Calculated properties

According to MACE-MPA-0 (machine-learned potential), the HfTi2GeO8 (010) surface (Immm, #71) (slab thickness = 9.7 Å) has a surface energy of 0.83 J/m².
According to GGA-PBEsol, Hf3Pb (Pm-3m, #221) has a K_0 of 113 GPa.
At the PBEsol+DMFT level, Ti4AlSb (C2/m, #12) shows a maximum PM-phase persistent d-shell moment of 0.166 Bohr magnetons, a maximum equal-time d-shell moment of 1.678 Bohr magnetons and a m*/m_band of 1.193.
According to HISS, an ultrathin sheet of MnCr2O8 (P-3, #147) (1-layer) has a net magnetic moment μ of 0.27 Bohr magnetons per atom.
At the vdW-DF3-opt1 level, a neutral Ge-on-Sn antisite (site 2 of 5) in Sn5Ge2Si5 (P1) (24-atom cell, from the pure elements) (remark: doubtful: it includes the strain energy of another functional's geometry) shows an E_f of -0.06 eV.
According to GGA-PBEsol, Co2NiCu3 (P3m1, #156) has a net magnetic moment μ of 0.63 Bohr magnetons per atom.
At the GGA-PBEsol level, neutral antisite Al on the Nb sublattice in D022 niobium trialuminide (36-atom cell, Nb-rich growth conditions) shows an E_f of 3.56 eV.
According to HISS, substitutional Ag on the In site (site 1 of 4) in CaY2In9 (P4/mmm, #123) (1 of 18 replaced) has a mean density of states in a window of roughly ±0.4 eV centred on E_F of 0.344 states/eV per atom.
At the PBEsol+D3 level, SiGeBi2Te6 (P31m, #157) shows an atomic volume of 31.2 A^3/atom.
At the GGA-PBEsol level, a film, in (110) orientation, of Pd2Au8Ag (ca. 8 Å thick, in the ordered crystal's own setting, outermost Au sites occupied by Ni) shows a calculated band gap E_g of 0.00 eV.
At the DFT-LDA level, the CuAsSe2 (100) surface (Pna2_1, #33) (slab thickness = 3.8 Å) shows a calculated band gap E_g of 0.64 eV.
At the PBEsol+DMFT level, InFeIr2O7 (Imma, #74) (remark: not the ground state) shows a calculated band gap E_g of 0.00 eV.
According to WC, a film, in (110) orientation, of MgPd2Cu (slab thickness of about 11 Å) has a mean density of states in a window of roughly ±0.2 eV centred on E_F of 0.265 states/eV per atom.
At the WC level, the Mg3IrCu2 (10-10) surface (P-3m1, #164) (slab thickness = 11.4 Å) (remark: doubtful: it includes the strain energy of another functional's geometry) shows a surface energy of 1.54 J/m².
At the r2SCAN meta-GGA level, a film, in (100) orientation, of Sr2Ni3 (approx. thickness 8 Å, Eu instead of the outermost Sr) shows a net magnetic moment μ of 1.58 Bohr magnetons per atom.
At the HSE06 hybrid DFT level, BaAu2AlSn (Cmme, #67) shows a mean density of states in a window of roughly ±0.4 eV centred on E_F of 0.380 states/eV per atom.